The (001) surface of Nb2B3 [Cmcm] (4.7 Å film) was studied in vdW-DF-C09 (remark: doubtful: it includes the strain energy of another functional's geometry), where its specific surface energy equals 3.77 J m⁻².
the Co1 Ni4 Pt2(110) surface [C2/m] (10.0 Å thick layer) was studied in EAM (force field), where its specific surface energy equals 2.63 J m⁻².
the N6 Ru1 Ti3 Zr2(010) surface [C2/m] (13.8 Å thick layer) was studied in vdW-DF-C09 (remark: doubtful: it includes the strain energy of another functional's geometry), where its specific surface energy equals 2.90 J m⁻².
Within r²SCAN, the Ag1 Cu3 In1(001) surface [P-1] (6.1 Å thick layer) (remark: doubtful: it includes the strain energy of another functional's geometry) is found to have a specific surface energy of 0.99 J m⁻².
the Ag2 Ca1 Mg4(001) surface [P4$_{2}$/mnm] (9.1 Å thick layer) was studied in HSE06 (remark: doubtful: it includes the strain energy of another functional's geometry), where its specific surface energy equals 0.79 J m⁻².
Within PBEsol, the Ag2 Au3 Cu1 In2(010) surface [Cm] (6.0 Å thick layer) is found to have a specific surface energy of 0.71 J m⁻².
the Cd3 Zr1(111) surface [Pm-3m] (15.0 Å thick layer) was studied in SevenNet-0 (machine-learned potential), where its specific surface energy equals 0.79 J m⁻².
Within r2SCAN+SOC, the Cu4 Mo1(110) surface [I4/mmm] (5.4 Å thick layer) (remark: doubtful: it includes the strain energy of another functional's geometry) is found to have a specific surface energy of 2.20 J m⁻².